Calculated properties

At the HSE06 hybrid DFT level, BaMgMo₂O₈ (space group P3̄m1) shows a calculated smallest direct band-gap energy Eg,dir of 5.93 eV, a mass per unit volume of 3.94 g/cc and an energy relative to competing phases of 5 meV atom⁻¹.
According to r2SCAN+rVV10, H₅P₃O₁₀ (space group Cm) (spin-paired calculation) has a calculated smallest direct band-gap energy Eg,dir of 6.51 eV.
According to DFT (PBE), ThCo₂Ge₂ (space group I4/mmm) has a mass per unit volume of 9.75 g/cc, an energy relative to competing phases of -65 meV atom⁻¹, a cohesive energy of 5.36 eV atom⁻¹ and an electronic DOS g(EF) of 0.63 per eV per atom.
According to r2SCAN+U+rVV10, MnPO4·6H2O (space group Cc) (remark: the magnetic order is undecided) has a largest atom-resolved magnetic moment of 3.41 μB and a saturation magnetisation μ_0M_s of 0.25 T.
At the r2SCAN meta-GGA level, AuGaO₂ (space group P6₃/mmc) shows a mass per unit volume of 10.31 g/cc, an energy relative to competing phases of 3 meV atom⁻¹ and a cohesive energy of 4.32 eV atom⁻¹.
At the r2SCAN meta-GGA level, TiFePt₂ (space group P4/mmm) shows a volume of 14.4 A^3/atom.
According to r2SCAN+rVV10, skutterudite cobalt triarsenide has a formation energy of -0.30 eV atom⁻¹.
According to r2SCAN+rVV10, CsCu₂Cl₃ (space group Cmcm) has a mass per unit volume of 4.15 g/cc and a cohesive energy of 3.37 eV atom⁻¹.